Compound; System; observed; Functional; Computed E_gap [eV]
8H-zinc monosulfide; biaxially strained by -3.6% in the (101̄0) plane, cell otherwise fixed; unstrained ZnS (8H, P63mc): band gap = 3.83 eV; HISS; 4.25